Calculated properties

## Cr1 Pd6 Te2 [No. 107]
r²SCAN results
electronic DOS at the Fermi energy: 0.77 per eV per atom

## Ga1 Sc1 [No. 63]
r²SCAN results
electronic DOS at the Fermi energy: 0.65 per eV per atom

## BaSr12Ca3 [P4/mmm]
r²SCAN results
electronic DOS at the Fermi energy: 0.84 per eV per atom

## Cr3 N1 Nb3 [No. 227]
r²SCAN results
electronic DOS at the Fermi energy: 0.69 per eV per atom

## As2 Ga1 Hf6 [No. 189]
r²SCAN results
electronic DOS at the Fermi energy: 0.23 per eV per atom

## Ba1 Ga1 P1 Ru1 [No. 129]
r²SCAN results
electronic DOS at the Fermi energy: 0.31 per eV per atom

## Rh2HfGa [I4/mmm]
r²SCAN results
electronic DOS at the Fermi energy: 0.24 per eV per atom

## Pd6 Si1 Sr2 Zn1 [No. 12]
r²SCAN results
electronic DOS at the Fermi energy: 0.32 per eV per atom

## Ba1 La5 Te8 [No. 82]
r2SCAN+rVV10 results
electronic DOS at the Fermi energy: 0.63 per eV per atom

## ordered Sr$_{0.5}$Ca$_{0.5}$Pd$_2$ [No. 216]
r²SCAN results
electronic DOS at the Fermi energy: 0.44 per eV per atom

## Rh1 Si2 Y1 [No. 63]
r²SCAN results
electronic DOS at the Fermi energy: 0.43 per eV per atom

## Sn [I4/m]
r²SCAN results
electronic DOS at the Fermi energy: 0.47 per eV per atom

## Ag1 Rh1 Sr3 [No. 14]
r²SCAN results
electronic DOS at the Fermi energy: 0.52 per eV per atom

## Ag6 Ba1 Ge2 [No. 123]
r²SCAN results
electronic DOS at the Fermi energy: 0.30 per eV per atom

## C1 Cr2 Ga1 [No. 194]
r²SCAN results
electronic DOS at the Fermi energy: 0.37 per eV per atom

## Ga1 Pt2 Sc2 [No. 71]
r²SCAN results
electronic DOS at the Fermi energy: 0.51 per eV per atom